{"formula": "polar orthorhombic (Pca21) ZrO2 with La on 6.25% of the cation sites and Nb on 6.25% of the cation sites", "case": "(001) film at -2% biaxial strain, one quasi-random Zr28La2Nb2O64 cell, lowest unconstrained path found for polarization reversal in 32 formula units", "xc": "HSE06 on r²SCAN+rVV10 geometries", "remark": "not checked against measurements", "switching barrier Eb [meV per formula unit]": 15.8}
{"formula": "the reaction CH3C(O)CHCCCH* → CH2C(O)CHCCCH* + H* on Rh(100)", "xc": "rev-vdW-DF2", "length of the breaking C-H bond in the transition state [Å]": 1.46, "imaginary frequency of the transition state (magnitude, rigid slab) [cm⁻¹]": 719, "net atomic Bader charges summed over the adsorbate in the transition state [e]": -0.79, "ΔZPE‡ (forward) [eV]": -0.14}
{"formula": "monoclinic HfO2", "sg": "P21/c", "case": "Sc_Hf–Cu_i center, charge +1, spin 1/2, about C1 symmetry, nucleus: Hf with 7 O at 2.04 to 2.27 Å, 3.76 Å from the atom with the most spin", "xc": "DFT-HSE06", "N↑ − N↓ in the atom's Voronoi cell [electrons]": 0.003, "integrated d spin density inside the atomic PAW sphere [electrons]": 0.002}
{"formula": "surface-fluorinated α-Al2O3(0001), 10.2 F nm⁻²", "case": "ligand transfer F* + B(CH3)3 → CH3* + BF(CH3)2, which hands CH3 to a top Al atom (originally bonded to 2 O and 2 F), in-plane supercell area: 1.37 nm2", "xc": "HSE06-D3(BJ)//r²SCAN+rVV10", "remark": "r2SCAN+rVV10 missed its lab check on barriers; a more strongly bound state lies off this path; the starting site has a lower form", "overall activation barrier including product desorption (maximum energy increase from any state to a subsequent one) [eV]": 0.36}
{"formula": "low-cristobalite SiO2(101) with 4.9 single silanol groups per square nanometre", "case": "reaction O-H* + FeCp2 → O-Fe(C5H5)* + CpH (first ligand exchange), 1.63 nm² simulation cell", "xc": "HSE06-D3(BJ)//r²SCAN+rVV10", "remark": "not checked against measurements; the path was followed in a higher electronic state", "reaction energy to the adsorbed product state, referenced to the separated reactants, before desorption [eV]": 0.34, "ΔE_des of the gaseous product [eV]": 0.02}
{"formula": "ClF3 adsorbed on bare bixbyite Y2O3(111)", "case": "coverage 0.52 per nm², reacted: split into F2Cl (on Y) and F (on Y), 1 Cl-F bond opened", "xc": "r²SCAN+rVV10", "remark": "the gap nearly closes, so it's sensitive to the cell and method", "total Bader charge on the initial adsorbate atoms [e]": -1.74, "adsorbate-induced shift of the vacuum level [eV]": 0.57, "absolute value of the Hirshfeld magnetic moment on the adsorbate [μ_B]": 0.00}
{"formula": "N/Ag(111) with 13.9 N atoms nm⁻² adsorbed on the originally clean surface", "case": "removal of one surface atom as Ag(g), in-plane supercell area: 0.86 nm2", "xc": "RPBE//r²SCAN+rVV10", "remark": "not checked against measurements; a rebuilt layer, which a real surface needn't reach; an upper bound; the slab may be too thin", "lowest removal energy found among the sites, with any ligands supplied by the surface [eV]": 2.53}
{"formula": "Cu at the coincidence interface of Ir(111) with N-terminated wurtzite AlN(000-1)", "case": "most stable site, one solute atom per 0.77 nm², matched at 4:3 surface cells, rotated by 30°, AlN strained by 1% and 1%", "xc": "DFT-r2SCAN", "remark": "an idealized interface, with no sites tried inside the AlN", "d_min(Cu-Ir) at the Cu solute [Å]": 2.53, "d_min(Cu-Al) at the Cu solute [Å]": 2.69, "d_min(Cu-N) at the Cu solute [Å]": 2.87, "Bader charge of the copper solute [e]": 0.39, "local magnetic moment of the Cu solute from Hirshfeld analysis [μ_B]": 0.00, "copper solute atomic volume from Voronoi analysis [Å3]": 14.0}
{"formula": "monolayer boron phosphide on a polar monolayer of α-In2Se3-type Ga2S3", "case": "2×2 on √3×√3 cells, rotated by 30°, the polar layer strained to fit, the polar layer's dipole towards boron phosphide, which lies on its fourfold side", "xc": "rev-vdW-DF2 with spin-orbit coupling", "remark": "not checked against measurements", "VBM relative to the vacuum level above, at K of the folded supercell Brillouin zone [eV]": -5.316, "contribution of layer 1 from the bottom to the valence band maximum [%]": 3, "contribution of layer 2 from the bottom to the valence band maximum [%]": 97, "conduction band minimum relative to the vacuum above (at K in the supercell's folded zone) [eV]": -4.407, "layer-resolved CBM weight (layer 1, numbered bottom to top) [%]": 4, "layer-resolved CBM weight (layer 2, numbered bottom to top) [%]": 96}
{"formula": "amorphous In2O3 (a-In2O3)", "case": "O atom (neighbours In at 2.15 Å (which has 6 O), In at 2.20 Å (5 O), In at 2.25 Å (6 O), In at 2.28 Å (6 O)), quenched, defect-free, sample ID 6, 1 eV broadening applied, energy calibrant: measured ZnO peak", "xc": "LAK with a full core hole on r²SCAN geometries", "remark": "such values missed their lab check; a learned potential made the glass", "O K-edge onset energy (σ = 0.25 Mb) [eV]": 531.47, "E_centroid (O K-edge XAS, 528–548 eV) [eV]": 538.16, "O K-edge XANES peak energy (peak 1 of 4) [eV]": 532.9, "E_peak (O K-edge XAS, 2nd of 4 peaks) [eV]": 536.6, "oxygen K-edge NEXAFS peak position (3rd peak out of 4) [eV]": 540.3, "photon energy of the 4th of 4 absorption maxima at the oxygen K edge [eV]": 543.8}
{"formula": "ZrHfO4", "sg": "Pc", "case": "F_O–Y_Hf center, polar orthorhombic phase, alternating Hf/Zr (001) layers, charge state -2, O site coordinated by 2 Zr (2.04–2.16 Å) and 1 Hf (2.13 Å)", "xc": "DFT-r2SCAN", "mean QTAIM charge q(O) of 2 atoms 2.2 Å from the centre of the defect [e]": -1.36, "mean QTAIM charge q(O) of 2 atoms 2.4 Å from the centre of the defect [e]": -1.34, "QTAIM charge of a single O atom 2.6 Å away from the defect centre [e]": -1.32, "QTAIM charge of a single Zr atom 2.7 Å away from the defect centre [e]": 2.66, "QTAIM charge of a single Zr atom 2.9 Å away from the defect centre [e]": 2.20, "mean QTAIM charge q(O) of 2 atoms 3.2 Å from the centre of the defect [e]": -1.35}
{"formula": "reaction Mo(Cp)* → Mo* + (Cp)* on Mo/Si-terminated tetragonal MoSi2(110)", "xc": "harmonic transition-state theory on RPBE//rev-vdW-DF2", "remark": "DFT didn't follow the whole path", "log10 of the forward rate constant in s⁻¹ at 200 °C": -15.6, "log10 of the forward rate constant in s⁻¹ at 300 °C": -10.8, "log10 of the forward rate constant in s⁻¹ at 400 °C": -7.5, "log10 kb (s⁻¹ per site, unit coverages) at 300 °C": 10.3}
{"formula": "Al", "sg": "Fm-3m", "case": "He–vacancy complex, He coordinated by 12 Al", "xc": "DFT-r2SCAN", "remark": "rough, from a coarse k-mesh", "relaxation volume [Å3]": 2.5}
{"formula": "bare C54-TiSi2(001)", "case": "F atom (bonded to Si) of intact adsorbed SiF2, coverage 0.64 per nm²", "xc": "r²SCAN ΔSCF on r²SCAN+rVV10 geometries", "remark": "its lab check passed, but had no case like this; the thin slab distorts; the surface is metastable, as it has a lower form; a bond of the surface opens", "F 1s BE (vs. EF, one-point calibration to experiment) [eV]": 686.00}
{"formula": "wurtzite GaN", "sg": "P63mc", "case": "Be on Ga's site next to P on N's site, in its lowest form at each charge", "xc": "DFT-HSE06", "remark": "not checked against measurements", "algebraically smallest eigenvalue of Pij, the elastic dipole tensor, in the 0 charge state (positive if the crystal expands) [eV]": 5.9, "middle principal value of the elastic dipole tensor Pij at q = 0 (positive = expands the crystal) [eV]": 7.5, "P1 in the 0 charge state (elastic dipole principal values ordered P1 ≥ P2 ≥ P3, positive for dilatation of the crystal) [eV]": 8.9}
{"formula": "Si on Hf's site near the interface of monoclinic HfO2(001) on amorphous SiO2", "case": "site bonded to 7 O atoms, 3.9 Å on the monoclinic HfO2 side of interface 1", "xc": "DFT-r2SCAN", "remark": "one site in one model; a metastable level in HSE06; includes a wider rearrangement of the stack; involves a charge at which the stack's own anions bond to each other; the same calculation in HSE06 missed its lab check", "height of the +2/+1 charge-state transition level above the valence band maximum of monoclinic HfO2 [eV]": 0.77}
{"formula": "vacancy-compensated La-doped Pca2₁ ZrO2, La on 6.25% of cation sites and vacancies on 1.56% of O sites", "case": "(111) film, 0% biaxial strain, Zr30La2O63 SQS cell, homogeneous polarization switching via Pbcm with O crossing the cation planes", "xc": "r²SCAN+rVV10", "remark": "not checked against measurements", "switching barrier Eb [meV per formula unit]": 124.5, "energy of the switched state referenced to the as-built state, dopants staying on the same sites [meV per formula unit]": 5.2, "switched charge density along c divided by two (Ps) [μC/cm2]": 65.3, "out-of-plane Ps [μC/cm2]": 38.0}
{"formula": "ZnO", "case": "C_i, 1 × 10²⁰ cm⁻³ defects in the +1 charge state, 1 unpaired electron each, excluding scattering by free carriers", "xc": "r²SCAN + T-matrix and Boltzmann transport", "remark": "this method missed its lab check on dopants that give free carriers; the defect's scattering is probably a little low; leaves out scattering by the defect's spin or reorientation; rough, as an atom is too loosely held to be harmonic", "⟨τph-def⁻¹⟩ at 1.5 THz (IFC perturbation only) [ns⁻¹]": 5.4, "⟨τph-def⁻¹⟩ at 2 THz (IFC perturbation only) [ns⁻¹]": 52, "⟨τph-def⁻¹⟩ at 3 THz (IFC perturbation only) [ns⁻¹]": 69, "⟨τph-def⁻¹⟩ at 4 THz (IFC perturbation only) [ns⁻¹]": 64}
{"formula": "c-BN:Sn (F-43m) with Sn_B on 6.25% of B sites, 5.3×10²¹ cm⁻³", "case": "neutral dopants on a regular lattice, r2SCAN cell of the dopant-free crystal, SOC off", "xc": "LAK on r²SCAN geometries", "remark": "not checked against measurements", "penetration of the Fermi level into the rigid conduction band of the undoped host filled with as many electrons [eV]": 1.097, "rigid-band density of states at the Fermi level of the undoped host at the same electron concentration [per eV per cm³]": 8.2e+21}
{"formula": "single Ru adatom on a coherently strained Ti bilayer on a substrate of Ta(110)", "xc": "RPBE", "remark": "the same calculation in r2SCAN+rVV10 missed its lab check on metal adatoms; the added element's arrangement is assumed", "adatom adsorption energy, E_ads = E(slab+atom) − E(slab) − E(atom) [eV]": -6.279}
{"formula": "amorphous InGaZnO_x (In/Ga/Zn molar ratio 1/2/1)", "case": "O atom (bonded to 1 In and 2 Ga; 2.23 Å from the defect) at interstitial H (charge -1; as a hydroxyl; nearest metals Ga at 2.4 Å, Ga at 2.5 Å, In at 3.1 Å, Ga at 3.3 Å and Ga at 3.3 Å)", "xc": "HSE06 on r²SCAN geometries", "remark": "such values missed their lab check; a learned potential made the glass; metals trap two of the electrons, and in HSE06 such forms are almost never as stable as charge +1; includes a lasting rearrangement of the glass", "¹⁷O QCC (C_Q) [MHz]": 3.74}
{"formula": "second intermediate in the cleavage of the Si–O bond of the SiO2 cluster model SiF3-OSi(OH)3 by OH⁻ in aqueous solution", "case": "4 further explicit waters, etchant at 1 mol/L, associative path; at this point: adduct", "xc": "ωB97M-V/SMD//B3LYP-D4", "Si-O WBO (bond to leaving group)": 0.68, "IAO atomic charge at the Si centre [e]": 2.00, "IAO-derived partial atomic charge on the O being displaced [e]": -1.03}
{"formula": "RuCp2 adsorbed on β-Si3N4(0001) with 6.0 Si-H and 6.0 NH per nm²", "case": "intact molecule, surface coverage 0.67 nm^-2", "xc": "HSE06-D3//r²SCAN+rVV10", "remark": "not checked against measurements", "energy of adsorption, negative when adsorption is favorable [eV]": -0.74}
{"formula": "amorphous InGaZnO_x (In/Ga/Zn molar ratio 2/1/1)", "case": "In atom (bonded to 5 O; to 6 O without the defect; 2.57 Å from the defect) at an O vacancy (charge 0; the missing O was bonded to 3 In and 1 Zn; nearest metals Zn at 1.5 Å, In at 2.1 Å, In at 2.1 Å, In at 2.6 Å and In at 3.5 Å)", "xc": "LAK on r²SCAN geometries", "remark": "such values missed their lab check, which had only other elements; a learned potential made the glass; it may ionize in a larger cell; the sign means little, as η is near 1", "¹¹⁵In C_Q [MHz]": 218}
{"formula": "amorphous In-Ga oxide (In:Ga = 1:5)", "case": "O atom (bonded to 3 Ga at 1.82 to 1.99 Å), defect-free, quenched sample 6", "xc": "DFT-r2SCAN", "remark": "such values missed their lab check; a learned potential made the glass", "¹⁷O QCC (C_Q) [MHz]": 5.38, "ηQ": 0.67}
{"formula": "zinc blende BAs", "case": "W_i, 1 × 10²⁰ neutral defects per cubic centimeter", "xc": "r²SCAN + T-matrix and Boltzmann transport", "remark": "this method missed its lab check; rough, as a distortion around the defect is nearly unstable", "mode-averaged phonon-defect scattering rate at ν = 1.5 THz [ns⁻¹]": 4.5, "mode-averaged phonon-defect scattering rate at ν = 2 THz [ns⁻¹]": 24, "mode-averaged phonon-defect scattering rate at ν = 3 THz [ns⁻¹]": 450, "mode-averaged phonon-defect scattering rate at ν = 4 THz [ns⁻¹]": 160, "mode-averaged phonon-defect scattering rate at ν = 6 THz [ns⁻¹]": 140, "mode-averaged phonon-defect scattering rate at ν = 8 THz [ns⁻¹]": 150}
{"formula": "Os", "sg": "P63/mmc", "case": "Al on Os's site at the I2 stacking fault on (0001)", "xc": "DFT-r2SCAN", "aluminum Bader net charge at the nearest site to the fault plane [e]": 2.17, "nearest-neighbour distance of Al at the site closest to the fault plane [Å]": 2.737, "Bader charge of Al far from the fault [e]": 2.25, "dNN(Al) far from the fault [Å]": 2.696, "defect relaxation volume away from the fault, in the bulk-like region [Å3]": 0.3}
{"formula": "MgO", "sg": "Fm-3m", "case": "interstitial P, charge -1", "xc": "r²SCAN + T-matrix", "remark": "not checked against measurements; the defect's scattering is probably a little low; a charged defect's resonance can depend on the cell's size", "lowest resonance frequency in phonon scattering from the phase shifts, including broad resonances [THz]": 3.5}
{"formula": "SiC", "sg": "P63mc", "case": "nickel on the silicon sublattice at the Si core of a basal 90° Shockley partial, 4H polytype, Burgers vector 1/3⟨1-100⟩, line along ⟨11-20⟩, glide plane (0001), core structure: glide set, with the single-period reconstruction, one defect per 12.3 Å of line", "xc": "HSE06 on r²SCAN geometries", "remark": "not checked against measurements", "0/-1 charge-state transition energy in the bulk crystal, away from the dislocation, referenced to the bulk valence band edge [eV]": 0.82, "-1/-2 charge-state transition energy in the bulk crystal, away from the dislocation, referenced to the bulk valence band edge [eV]": 2.28}
{"formula": "OH⁻ attack on an Al(NH2)2(NH3)-NHAl(NH2)2(NH3) cluster representing AlN with Al–N bond rupture in aqueous medium", "case": "1 M etchant, +3 explicit H2O, hydrolytic cleavage", "xc": "ωB97M-V/C-PCM//B3LYP-D4", "remark": "this method missed its lab check; a structure keeps a stray imaginary mode; includes the metal's uptake of water; the metal may hold too few waters; forms with a further bridge, which can be much lower, were left out", "Gibbs energy change ΔG for forming the prereaction complex from the separated reactants at 25 °C [kJ mol⁻¹]": -102.3}
{"formula": "the second transition state in the aqueous cleavage of the Al-P bond of Al(OH)2(H2O)-PH2 (a cluster model of AlP) by OH⁻", "case": "3 further explicit waters, etchant at 1 mol/L, hydrolysis; at this point: H transfer", "xc": "ωB97M-V/SMD//B3LYP-D4", "IAO atomic charge at the Al centre [e]": 1.54, "IAO-derived partial atomic charge on the P being displaced [e]": -0.56}
{"formula": "beta-Ga2O3 (010) (clean surface)", "case": "surface Ga atom (bonded to 5 O; 1.7 Å below the adsorbate-free surface's top heavy atom) beside reacted SiF4 (split into F3Si (on Ga and O) and F (on Ga)), adsorbate coverage of 0.73 per nm²", "xc": "PBEsol ΔSCF on r²SCAN+rVV10 geometries", "remark": "its lab check passed, but had no case like this; the surface is metastable, as it has a lower form; its calibration, in a metal, may not carry over; other products may be lower", "Ga 2p3/2 binding energy (referenced to the vacuum level of the adsorbate-free surface, calibrated to one measured line) [eV]": 1123.61}